First-principles data

bare Ir(111), ordered monolayer of the phosphonic acid C18H39O3P (R-PO(OH)2 → RPO3* + H2, R = octadecyl), 3.93 molecules per nm², 1 per cell by BEEF-vdW on rev-vdW-DF2 geometries (remark: not checked against measurements) -> surface work function prior to functionalisation 5.71 eV
unmodified aluminum (111), ordered monolayer of the phosphonic acid C10H6F17O3P (R-PO(OH)2 → RPO3H* + ½ H2, R = 1H,1H,2H,2H-perfluorodecyl), 2.42 molecules/nm², 1 per cell by rev-vdW-DF2 (remark: not checked against measurements) -> surface work function prior to functionalisation 4.26 eV